Within HSE06 hybrid DFT, SnSiO4 (No. 65) (4 GPa) is found to have a calculated smallest direct gap of 3.861 eV. Within DFT (PBE), Hf3SnO8 (No. 115) (12 GPa) is found to have an electron effective mass of 0.45 m_e.